According to r²SCAN+D3(BJ), P substituting for Se (site 2 of 4) in Ta7Se12 (C2/m) (1 in 24) has a lattice constant a of 5.954 Å, a lattice constant b of 10.31 Å, a lattice constant c of 13.04 Å, a mean distance from the doped site to its 4 nearest neighbours of 2.483 Å and a change in volume per atom of -0.342 %.